First-principles data

HfZrO4 (HZO) in Pc, Hf-site Al next to Hf-site Ti (Al_Hf–Ti_Hf), polar orthorhombic phase, Hf and Zr in alternate (001) planes, charge -2, spin 1/2, about C1 symmetry, nucleus: O with 1 Ti at 1.98 Å and 2 Zr at 2.04 to 2.16 Å, 1.98 Å from the atom with the most spin / r2SCAN on HSE06 geometries / nuclear quadrupole coupling constant of ¹⁷O 1.41 MHz / N↑ − N↓ in the atom's Voronoi cell -0.005 electrons